Computed values

rev-vdW-DF2 gives hafnium incorporated on the scandium sublattice (Hf_Sc) (site 2 of 2) in Sc6GeSe2S3 (No. 12) (substituted fraction x = 1/18) a mean density of states in a window of roughly ±0.4 eV centred on E_F of 0.458 states/eV per atom. r2SCAN+rVV10 gives yttrium incorporated on the hafnium sublattice (Y_Hf) in HfNbTi3C5 (No. 107) (substituted fraction x = 1/5) a mean density of states in a window of roughly ±0.4 eV centred on E_F of 0.197 states/eV per atom. DFT-r2SCAN predicts that aluminum incorporated on the gallium sublattice (Al_Ga) in Ti5Ru4Ga (No. 123) (substituted fraction x = 1/4) has a mean density of states in a window of roughly ±0.4 eV centred on E_F of 0.534 states/eV per atom. rVV10 gives CdI2-type ZrTe2 a mean density of states in a window of roughly ±0.4 eV centred on E_F of 0.328 states/eV per atom. TM gives TaCoAl5 (No. 123) a mean density of states in a window of roughly ±0.4 eV centred on E_F of 0.478 states/eV per atom. DFT (LDA) gives palladium incorporated on the aluminum sublattice (Pd_Al) in Pt3Al (No. 140) (dopant: Pd, 12.5%) a mean density of states in a window of roughly ±0.4 eV centred on E_F of 0.767 states/eV per atom. DFT-HSE06 predicts that gadolinium incorporated on the yttrium sublattice (Gd_Y) (next to 1 Bi, 2 P and 3 Te) in Y6BiP2Te3 (No. 2) (substituted fraction x = 1/18) has a mean density of states in a window of roughly ±0.4 eV centred on E_F of 0.276 states/eV per atom, a spin polarization P close to the Fermi level of 0.01 %, a net spin magnetic moment per cell of 7.15 μB and a maximum site-projected spin moment of 7.114 μB. r2SCAN+rVV10+SOC gives cadmium incorporated on the aluminum sublattice (Cd_Al) in β1-Cu3Al (dopant: Cd, 25%) (remark: doubtful: the k-mesh, or the interpolation on it, may be too coarse) a mean density of states in a window of roughly ±0.4 eV centred on E_F of 0.288 states/eV per atom.